DFT results

We ran PBEsol on YCo4Ga (F-43m) (-2% uniaxial strain along [001]) (remark: without LO-TO splitting) and found that its ω_max(Γ) is 324 cm^-1.
When Ag3ZrSc2 (P4/mmm, #123) is calculated with PBEsol (remark: without LO-TO splitting), the ω_max(Γ) is 203 cm^-1.
We ran SevenNet-0 (machine-learned potential) on Sr3In4O9 (R3) (remark: without LO-TO splitting) and found that its ω_max(Γ) is 596 cm^-1.
We ran PBEsol on ordered Mg0.75Cd0.25S (P-4m2, #115) (remark: without LO-TO splitting) and found that its ω_max(Γ) is 390 cm^-1.